Calculated properties

DFT-r2SCAN run on CsBa3Ni8Ge2As6 in P4/mmm, No. 123 finished: net magnetic moment μ = 0.0 μB per atom
DFT-r2SCAN run on Nb12O29 in C2/m, No. 12 finished: incompressibility = 169 GPa
r²SCAN+U run on Mg3Mo3O8 in P21 finished: modulus of rigidity = 54 GPa, Young's modulus = 144 GPa
DFT-r2SCAN run on Mo5P6 in P-6m2, No. 187 finished: incompressibility = 207 GPa
DFT-HSE06 run on InGaI4 in Pnna finished: calculated minimum direct energy gap = 2.34 eV, calculated band gap with SOC = 2.29 eV
DFT-r2SCAN run on ScGe in Cmcm, No. 63 finished: average energy of a set of vacancies = 1.78 eV
HSEsol run on Ba4Lu3HO7I2 in I4mm finished: formation energy from the elements = -2.9 eV per atom
HSE06+D3 run on CdZnO(OH)F in R-3m, No. 166 finished: calculated band gap Eg = 3.1 eV